According to rev-vdW-DF2, the band of the symmetric Ru-Si stretch of Si bonded to three Ru (one mode per cell) at the reacting site after the step SiH2Cl* → SiH2* + Cl* (earlier: SiH2Cl2 dissociates at its bond to Cl) on bare Ru(0001) (1.0 nm² cell) (remark: two H had left the Si atom beforehand, which the equation doesn't show; the product may have lower forms) has a mean length of the stretching bonds of 2.368 Å.
According to ωB97X-D3(BJ), an intermediate species in the vapor-phase ligand exchange of GaH(CH3)2 with AlH3 producing GaH2(CH3) and AlH2(CH3) (singlet state, old and new bonds both present) has a Ga-C distance (bond that the reaction breaks) of 2.20 Å, a Ga-C Mayer bond order (bond that the reaction breaks) of 0.50, a Al-H distance (bond that the reaction breaks) of 1.73 Å, a Al-H Mayer bond order (bond that the reaction breaks) of 0.46, a Ga-H distance (bond that the reaction forms) of 1.73 Å and a Ga-H Mayer bond order (bond that the reaction forms) of 0.45.
At the PBEsol on r²SCAN+rVV10 geometries level, a vacuum-separated HfO2 (-111) slab containing 6 cation layers and constructed from the monoclinic structure (space group P21/c) (2 H2O per face per 44 Å² cell, with 2 Gd substituting Hf and 1 O vacancy in the same cell, dopants in cation layer 2) (remark: the same calculation in r2SCAN+rVV10 missed its lab check) shows a segregation energy from the film's middle (negative if favorable) of -0.280 eV per Gd.
According to r²SCAN+rVV10, the etch step (*Ge)2GeF2 + H2O(g) → (*Ge)GeF2(OH) + *GeH (H2O breaking the Ge-Ge back bond; once the site has reacted with 1 F2) on F-covered Ge(111) with one adatom bound to each topmost Ge (A_cell = 1.25 nm²) (remark: not checked against measurements; an adsorbed atom starts beneath the surface) has an adsorption energy before reaction (negative if bound) of -0.65 eV, a reaction energy (from the separated reactants to the product) of 0.14 eV and a reaction energy (from the separated reactants to the product, at the best site found) of 0.01 eV.
According to hybrid DFT (HSE06), an O vacancy near the interface of amorphous SiO2 on β-Ga2O3(-201) (1.3 Å into the amorphous SiO2 from interface 2, at a site bonded to 2 Si) (remark: one site in one model) has a net spin moment (charge state +1) of 1 μB, a shortest distance across the vacancy, Si-Si (charge state +1) of 5.35 Å and a largest Hirshfeld spin of one atom, on Si (charge state +1) of 0.67 μB.
According to RPBE on r²SCAN geometries, one impact of a neutral 15 eV Ar atom on bare amorphous Al2O3 (incident along the normal, aimed at a point 0.1 Å from the middle of the widest gap between the top atoms, on a line that passes 0.60 Å from O 1.6 Å below the top and 1.78 Å from Al 1.7 Å below the top, slab at 0 K) (remark: not checked against measurements; one trajectory, not a mean; a learned potential made the glass; too near zero to tell its sign) has a lasting energy change (of the relaxed slab and whatever left it, at rest, over the untouched slab and the free projectile) of -0.04 eV.
According to r²SCAN with HSE06 band edges, an Ag_i center in cubic CaF2 (remark: a lower state may be missing; less sure for a partly filled d or f shell; an unsure finite-size correction; the carriers may be the host's own; a charge may not be stable; the host's gap may be too narrow) has a transition level above valence band (+2/+1) of 1.57 eV and a transition level below conduction band (+2/+1) of 7.88 eV.
At the hybrid DFT (HSE06) level, Pd on Si's site in 4H-SiC (P63mc) (4H polytype, charge -1, spin 3/2, on the hexagonal site of Si, about C3v symmetry, nucleus: C with 4 Si at 1.87 to 1.89 Å, 4.77 Å from the atom with the most spin, mean of 6 alike) shows a principal ¹³C hyperfine value (smallest in size) of 3.87 MHz, a principal ¹³C hyperfine value (middle in size) of 3.93 MHz, a principal ¹³C hyperfine value (largest in size) of 7.27 MHz and a core-polarization part of the isotropic ¹³C hyperfine coupling of -1.04 MHz.
According to DFT (r2SCAN), an O atom (bonded to 3 Ga; 2.87 Å from the defect) at an O vacancy (charge +2; the missing O was bonded to 2 Ga and 1 Zn; nearest metals Ga at 2.0 Å, Ga at 2.1 Å, Zn at 2.5 Å, Ga at 3.6 Å and Zn at 3.7 Å) in a-Ga-Zn-O (cation ratio Ga:Zn = 5:1) (remark: not checked against measurements; a learned potential made the glass; without the cell's charged background, about 0.2 eV higher per unit of positive charge; with the core hole its sign may differ) has an initial-state O 1s binding-energy shift (relative to its element's mean in the defect-free film) of 0.39 eV and an initial-state O 1s binding-energy shift (relative to the same atom without the defect) of 0.41 eV.
At the PBEsol ΔSCF on r²SCAN+rVV10 geometries level, a Cl atom (in Cl2Hf; bonded to Hf, and to Hf of the surface) of the adsorbed product of the step O-H* + O-HfCl3* → (O)2HfCl2* + HCl (earlier: HfCl4 binds at O-H and loses Cl as HCl) on amorphous HfO2 with a surface OH density of 6.7 nm⁻² (surface coverage 0.84 nm⁻²) (remark: not checked against measurements; one small patch, and a learned potential made the glass; the product may have lower forms) shows a core-level Cl 2p3/2 binding-energy shift (relative to Cl bonded to Hf in gaseous HfCl4) of -2.98 eV.
According to DFT (r2SCAN), an In atom (neighbours O at 2.11, 2.16, 2.17, 2.17, 2.27 and 2.36 Å; nearest metal In at 3.02 Å; 4.2 Å from the defect) at an O vacancy holding one H (charge 0; as H on metal; the missing O was bonded to 1 In and 2 Ga; nearest metals Ga at 1.7 Å, In at 2.2 Å, Ga at 2.4 Å, Ga at 3.4 Å and Ga at 3.8 Å) in a-In–Ga–Zn–O with cation ratio In:Ga:Zn = 2:3:1 (remark: a learned potential made the glass; this form is never the stable one in HSE06) has a net s spin on the atom (in its PAW sphere) of 0.003 electrons, a net p spin on the atom (in its PAW sphere) of 0.002 electrons and a net d spin on the atom (in its PAW sphere) of 0.001 electrons.
According to LAK on r²SCAN geometries, an O atom (bonded to 2 In and 1 Ga; 2.97 Å from the defect) at interstitial H (charge -1; as H on metal; nearest metals Zn at 1.7 Å, Zn at 1.7 Å, Ga at 2.6 Å, Ga at 3.1 Å and In at 3.3 Å) in a-In–Ga–Zn–O with cation ratio In:Ga:Zn = 1:4:1 (remark: such values missed their lab check; a learned potential made the glass; usually not the lowest form at this charge; the sign means little, as η is near 1) has a quadrupole coupling C_Q of ¹⁷O of -5.23 MHz.